Simulation summary

Th<sub>2</sub>CoAu<sub>3</sub> in P-6m2 | PET-OMat-S (machine-learned potential) (remark: doubtful: the cell and its end members may not have kept one structure) | excess enthalpy over a mechanical mixture of P6/mmm ThAu<sub>2</sub> and P6/mmm ThCo<sub>2</sub> 128.4 meV/atom